Simulation summary

Q: What does PET-OMat-S (machine-learned potential) give for the neutral Ni_Ir defect (8-fold site) in Ir2PtNiAl4 (P4mm) (supercell size: 32 atoms, reference: pure elements)?
A: The defect formation energy is 0.65 eV.

Task: estimate the LDA result for the neutral As_Sb defect (next to 4 Ga) in Ga3AlAs2Sb2 (Pm) (supercell size: 32 atoms, reference: pure elements) (remark: doubtful: it includes the strain energy of another functional's geometry).
Answer: defect formation energy -0.28 eV

Task: estimate the r2SCAN result for the neutral Vac_Si defect (site 2 of 2) in TiMoSi2C4 (P3m1) (supercell size: 32 atoms, reference: pure elements).
Answer: defect formation energy 4.01 eV

Task: estimate the r2SCAN result for the neutral Ag_i defect in Ag3GaBi3S8 (R-3m) (supercell size: 30 atoms, reference: pure elements).
Answer: defect formation energy -0.53 eV

Q: What does rev-vdW-DF2 give for the neutral Vac_In defect (site 2 of 4) in In4N3As (P3m1) (supercell size: 32 atoms, reference: pure elements) (remark: doubtful)?
A: The defect formation energy is 3.24 eV.

Task: estimate the PBEsol result for a neutral N interstitial in WRh3 (C2/m) (32-atom cell, Rh-rich).
Answer: defect formation energy 0.94 eV

Q: What does PBEsol give for the neutral Vac_Pt defect (site 3 of 3) in La2Pt4ZnGa3 (P-4m2) (supercell size: 30 atoms, reference: pure elements)?
A: The defect formation energy is 2.17 eV.

Q: What does PBEsol give for the neutral In_Sb defect in In3SbSe2 (I4/mmm) (supercell size: 30 atoms, reference: pure elements)?
A: The defect formation energy is 0.42 eV.

Task: estimate the PBEsol result for the neutral Vac_I defect (site 1 of 4) in CdI3 (C2) (supercell size: 32 atoms, chemical potential limit: Cd-rich).
Answer: defect formation energy 1.27 eV

Task: estimate the r2SCAN+rVV10 result for a neutral C vacancy (next to 1 Si and 3 Ti) in Ti2Si3C5 (Imm2) (50-atom cell, from the pure elements) (remark: doubtful: it includes the strain energy of another functional's geometry).
Answer: defect formation energy 2.23 eV

Q: What does r2SCAN give for the neutral Vac_Cr defect in CrFeCo2 (P4/mmm) (supercell size: 32 atoms, reference: pure elements) (remark: doubtful: the run may have ended in a false, metastable or unconverged electronic or spin state)?
A: The defect formation energy is 5.75 eV.

Task: estimate the LDA result for the neutral Vac_Te defect (site 7 of 7) in MgCd5ZnTe7 (R3m) (supercell size: 42 atoms, reference: pure elements) (remark: doubtful: it includes the strain energy of another functional's geometry).
Answer: defect formation energy 3.19 eV

Q: What does rVV10 give for the neutral Vac_Al defect (12-fold site) in NiCuAl4 (P-3m1) (supercell size: 24 atoms, reference: pure elements) (remark: doubtful: it includes the strain energy of another functional's geometry)?
A: The defect formation energy is 0.96 eV.

Q: What does HSE06 give for a neutral W-on-Se antisite (site 3 of 6) in a sheet of PdZrWSe6 (27-atom cell, from the pure elements) (remark: doubtful: it includes the strain energy of another functional's geometry)?
A: The defect formation energy is 2.52 eV.

Task: estimate the r2SCAN result for the neutral Hf_Ir defect (12-fold site) in HfIr6Si4 (P-6m2) (supercell size: 33 atoms, reference: pure elements).
Answer: defect formation energy 1.80 eV

Task: estimate the PBEsol result for a neutral N vacancy (next to 2 Ge and 2 Si) in HfGe3Si2N8 (R3m) (28-atom cell, from the pure elements).
Answer: defect formation energy 3.27 eV

Q: What does PBEsol+D3(BJ) give for the neutral Ba_i defect in BaLa2O4 (Cmcm) (supercell size: 28 atoms, reference: pure elements) (remark: doubtful: it includes the strain energy of another functional's geometry)?
A: The defect formation energy is 3.42 eV.

Task: estimate the LDA result for the neutral Vac_O defect in SnGeSiO6 (P312) (supercell size: 27 atoms, reference: pure elements) (remark: doubtful: it includes the strain energy of another functional's geometry).
Answer: defect formation energy 5.13 eV

Q: What does SCAN+rVV10 give for the neutral Vac_H defect (6-fold site) in Rb5H3Cl2 (C2/m) (supercell size: 30 atoms, reference: pure elements) (remark: doubtful: it includes the strain energy of another functional's geometry)?
A: The defect formation energy is 0.96 eV.

Task: estimate the PBEsol result for the neutral Vac_Pt defect (4-fold site) in BaPt2As2 (I4/mmm) (supercell size: 30 atoms, reference: pure elements).
Answer: defect formation energy 0.23 eV

Task: estimate the r2SCAN+D3(BJ) result for a neutral Sn-on-As antisite in Y10Sn3As3 (P-62m) (32-atom cell, from the pure elements).
Answer: defect formation energy 0.90 eV

Q: What does r2SCAN+rVV10 give for the neutral O_i defect in cesium manganese chloride (CsMnCl3) (Pm-3m) (supercell size: 30 atoms, reference: pure elements) (remark: doubtful: it includes the strain energy of another functional's geometry)?
A: The defect formation energy is 1.04 eV.

Task: estimate the r2SCAN+rVV10 result for the neutral Vac_O defect in RaMnTeO6 (P312) (supercell size: 27 atoms, reference: pure elements) (remark: doubtful: it includes the strain energy of another functional's geometry).
Answer: defect formation energy 3.32 eV

Q: What does r2SCAN give for the neutral Vac_Ta defect in TaWMo2C4 (P3m1) (supercell size: 32 atoms, reference: pure elements)?
A: The defect formation energy is 4.20 eV.